Calculated properties

According to r2SCAN, Ti<sub>2</sub>FeRh (P4/mmm, #123) has a unscreened plasma energy of free electrons of 4.36 eV, a least unscreened plasma energy over polarisations of 4.21 eV, a lowest plasmon of 13.00 eV, a sunlight absorbed by an opaque piece of 43 %, a daylight through a 10 nm film of 23 % and a width of hyperbolic range of 0.00 eV.
According to r2SCAN, La<sub>4</sub>IrSn (C2/c, #15) has a unscreened plasma energy of free electrons of 2.03 eV, a least unscreened plasma energy over polarisations of 1.36 eV, a lowest plasmon of 12.17 eV, a sunlight absorbed by an opaque piece of 45 %, a daylight through a 10 nm film of 25 % and a width of hyperbolic range of 0.00 eV.
According to r2SCAN, BaRhZn<sub>2</sub> (R3m, #160) has a unscreened plasma energy of free electrons of 3.67 eV, a least unscreened plasma energy over polarisations of 2.19 eV, a lowest plasmon of 9.91 eV, a plasmonic quality −ε1/ε2 at 633 nm of 0.37, a sunlight absorbed by an opaque piece of 40 % and a daylight through a 10 nm film of 32 %.
According to r2SCAN, TaNi6Zn5 (Cmmm) has a unscreened plasma energy of free electrons of 3.55 eV, a least unscreened plasma energy over polarisations of 2.04 eV, a lowest plasmon of 15.28 eV, a plasmonic quality −ε1/ε2 at 633 nm of 0.12, a sunlight absorbed by an opaque piece of 40 % and a daylight through a 10 nm film of 18 %.
According to r2SCAN, PdPtZn<sub>2</sub> (P4/mmm, #123) has a unscreened plasma energy of free electrons of 7.32 eV, a least unscreened plasma energy over polarisations of 6.43 eV, a plasmonic quality −ε1/ε2 at 633 nm of 0.41, a sunlight absorbed by an opaque piece of 33 %, a daylight through a 10 nm film of 33 % and a width of hyperbolic range of 0.00 eV.
At the r2SCAN level, TiVCAs (P-3m1, #164) shows a unscreened plasma energy of free electrons of 2.80 eV, a lowest plasmon of 21.47 eV, a plasmonic quality −ε1/ε2 at 633 nm of 0.00, a sunlight absorbed by an opaque piece of 44 %, a daylight through a 10 nm film of 29 % and a width of hyperbolic range of 0.00 eV.
According to r2SCAN, ScNbMn<sub>4</sub> (R3m, #160) has a unscreened plasma energy of free electrons of 3.02 eV, a lowest plasmon of 16.28 eV, a sunlight absorbed by an opaque piece of 44 %, a daylight through a 10 nm film of 20 %, a width of hyperbolic range of 0.00 eV and a mean interband ε2 from 800 to 2500 nm of 33.
At the r2SCAN level, Nb<sub>2</sub>PtAl (P4/mmm, #123) shows a unscreened plasma energy of free electrons of 5.94 eV, a least unscreened plasma energy over polarisations of 4.97 eV, a lowest plasmon of 18.69 eV, a plasmonic quality −ε1/ε2 at 633 nm of 0.27, a sunlight absorbed by an opaque piece of 32 % and a daylight through a 10 nm film of 19 %.
According to r2SCAN, Zr<sub>2</sub>Zn<sub>3</sub>Al (Pmm2, #25) has a unscreened plasma energy of free electrons of 3.58 eV, a least unscreened plasma energy over polarisations of 3.09 eV, a lowest plasmon of 15.63 eV, a sunlight absorbed by an opaque piece of 49 %, a daylight through a 10 nm film of 28 % and a width of hyperbolic range of 0.00 eV.
At the r2SCAN level, Ba<sub>2</sub>Sr<sub>3</sub>Si<sub>7</sub> (P-62m, #189) shows a unscreened plasma energy of free electrons of 2.28 eV, a least unscreened plasma energy over polarisations of 0.80 eV, a lowest plasmon of 11.99 eV, a sunlight absorbed by an opaque piece of 59 %, a daylight through a 10 nm film of 35 % and a width of hyperbolic range of 0.21 eV.
According to r2SCAN, Ba<sub>2</sub>AuSn<sub>3</sub> (Fmmm, #69) has a unscreened plasma energy of free electrons of 1.61 eV, a least unscreened plasma energy over polarisations of 1.05 eV, a lowest plasmon of 10.55 eV, a sunlight absorbed by an opaque piece of 54 %, a daylight through a 10 nm film of 33 % and a width of hyperbolic range of 0.00 eV.
According to r2SCAN, CaHfTiPt2 (I-4m2) has a unscreened plasma energy of free electrons of 2.94 eV, a least unscreened plasma energy over polarisations of 2.74 eV, a lowest plasmon of 10.91 eV, a sunlight absorbed by an opaque piece of 50 %, a daylight through a 10 nm film of 34 % and a width of hyperbolic range of 0.00 eV.